Calculated properties

With r2SCAN, we obtain for orthorhombic Mg$_5$Tl$_2$ [Ibam] a states at Fermi level with spin-orbit coupling of 0.34 per eV per atom.